{"compound": "PrSbO4", "space_group": "P21/c", "method": "HSE", "remark": "4f levels left out", "calculated smallest direct band-gap energy Eg,dir [eV]": 4.11, "calculated band-gap energy (incl. SOC) [eV]": 4.08}
{"compound": "CdZnSi2As4", "space_group": "I-4", "method": "r²SCAN", "r2SCAN-calculated ε_inf": 11.29}
{"compound": "Zr4N5", "space_group": "C2/m", "method": "r²SCAN", "degree of elongation of the equilibrium particle shape": 1.09, "Wulff shape flatness": 1.03, "proportion of the equilibrium particle surface occupied by the dominant facet type [%]": 41, "weighted surface energy γ̄ (Wulff shape) [J/m²]": 1.392, "energy of formation for a particle 5 nanometres in size [eV/atom]": -1.686, "Wulff shape sphericity Ψ": 0.87}
{"compound": "Sr2FeAl3O8", "space_group": "P21", "method": "r2SCAN+U", "remark": "the magnetic order is undecided", "largest atom-resolved magnetic moment [Bohr magnetons]": 3.77, "saturation magnetisation μ_0M_s [T]": 0.00, "energy change from FM to the most stable non-FM ordering [meV per magnetic atom]": 0.0}